Simulation summary

crystal, space group, case, theory, remark, substitution energy [eV]
ordered Mg0.5Hg0.5Te, I-42d, "As dopant on a Te site, on 1 of 20 sublattice sites", r2SCAN+SOC, doubtful: it includes the strain energy of another functional's geometry, 1.40
TaPt12In3 intermetallic, P4/mmm, "Zn dopant on an In site (site 1 of 2), on 1 of 6 sublattice sites", r2SCAN+SOC, doubtful: it includes the strain energy of another functional's geometry, 0.37
nickel lead sulfide Ni3Pb2S2, R-3m, "Zn dopant on a Ni site, on 1 of 12 sublattice sites", r2SCAN+rVV10, doubtful, 0.57
GeSi9C2, Pmm2, "P substituting for Si (site 2 of 9), 1 in 36", DFT-LDA, doubtful: it includes the strain energy of another functional's geometry, -0.40
TiVInC, P-3m1, "Sn substituting for In, 1 in 8", r2SCAN meta-GGA, -, 0.05
calcium niobium nickel arsenide Ca2NbNi3As4, C222, "Pb dopant on an As site (site 3 of 3), on 1 of 12 sublattice sites", r2SCAN meta-GGA, -, 1.97
Nb4AsP3, Pmm2, "Ti substituting for Nb (site 1 of 6), 1 in 16", BEEF-vdW, -, -0.04
chalcopyrite ZnSiAs2, I-42d, "Te substituting for As, 1 in 16", r2SCAN meta-GGA, -, 1.52